CsCl-type OsSi by Ziman's formula (on r²SCAN's electron-phonon coupling, with PBEsol's spin-orbit correction) → d ln ρe-ph/dT at T = 300 K (r2SCAN, SOC-corrected where applicable) 0.372 % per K
orthorhombic Re2Sc5C7 (Cmmm) by Ziman's formula (on r²SCAN's electron-phonon coupling, with PBEsol's spin-orbit correction) → d ln ρe-ph/dT at T = 300 K (r2SCAN, SOC-corrected where applicable) 0.470 % per K
orthorhombic BeHf3N (Cmcm) by Ziman's formula (on r²SCAN's electron-phonon coupling, with PBEsol's spin-orbit correction) → d ln ρe-ph/dT at T = 300 K (r2SCAN, SOC-corrected where applicable) 0.385 % per K
orthorhombic AlPt3Ca3 (Cmcm) by Ziman's formula (on r²SCAN's electron-phonon coupling, with PBEsol's spin-orbit correction) → d ln ρe-ph/dT at T = 300 K (r2SCAN, SOC-corrected where applicable) 0.356 % per K
orthorhombic Ag2Pt (Immm), spin-orbit: if heavy by Ziman's formula (on r²SCAN's electron-phonon coupling, with PBEsol's spin-orbit correction) → d ln ρe-ph/dT at T = 300 K (r2SCAN, SOC-corrected where applicable) 0.347 % per K
monoclinic NbTa2C2 (C2/c) by Ziman's formula (on r²SCAN's electron-phonon coupling, with PBEsol's spin-orbit correction) → d ln ρe-ph/dT at T = 300 K (r2SCAN, SOC-corrected where applicable) 0.408 % per K
rhombohedral BiSc2S (R-3m) by Ziman's formula (on r²SCAN's electron-phonon coupling, with PBEsol's spin-orbit correction) → d ln ρe-ph/dT at T = 300 K (r2SCAN, SOC-corrected where applicable) 0.367 % per K
Ti2MoAu (P4/mmm) by Ziman's formula (on r²SCAN's electron-phonon coupling, with PBEsol's spin-orbit correction) → d ln ρe-ph/dT at T = 300 K (r2SCAN, SOC-corrected where applicable) 0.363 % per K
hexagonal IrBa3 (P63/mcm) by Ziman's formula (on r²SCAN's electron-phonon coupling, with PBEsol's spin-orbit correction) → d ln ρe-ph/dT at T = 300 K (r2SCAN, SOC-corrected where applicable) 0.337 % per K
cubic W3Ti (Fm-3m) by Ziman's formula (on r²SCAN's electron-phonon coupling, with PBEsol's spin-orbit correction) → d ln ρe-ph/dT at T = 300 K (r2SCAN, SOC-corrected where applicable) 0.376 % per K
cubic PtNiSc2 (Fm-3m), spin-orbit: if heavy by Ziman's formula (on r²SCAN's electron-phonon coupling, with PBEsol's spin-orbit correction) → d ln ρe-ph/dT at T = 300 K (r2SCAN, SOC-corrected where applicable) 0.345 % per K
hexagonal AgPt (P-6m2) by Ziman's formula (on r²SCAN's electron-phonon coupling, with PBEsol's spin-orbit correction) → d ln ρe-ph/dT at T = 300 K (r2SCAN, SOC-corrected where applicable) 0.349 % per K
hexagonal GaZr5Sb3 (P63/mcm) by Ziman's formula (on r²SCAN's electron-phonon coupling, with PBEsol's spin-orbit correction) → d ln ρe-ph/dT at T = 300 K (r2SCAN, SOC-corrected where applicable) 0.362 % per K
Ta8Ir (I4/mmm) by Ziman's formula (on r²SCAN's electron-phonon coupling, with PBEsol's spin-orbit correction) → d ln ρe-ph/dT at T = 300 K (r2SCAN, SOC-corrected where applicable) 0.352 % per K
monoclinic Ta2TiC2 (C2/c) by Ziman's formula (on r²SCAN's electron-phonon coupling, with PBEsol's spin-orbit correction) → d ln ρe-ph/dT at T = 300 K (r2SCAN, SOC-corrected where applicable) 0.416 % per K
orthorhombic ZnPtSc (Cmcm) by Ziman's formula (on r²SCAN's electron-phonon coupling, with PBEsol's spin-orbit correction) → d ln ρe-ph/dT at T = 300 K (r2SCAN, SOC-corrected where applicable) 0.358 % per K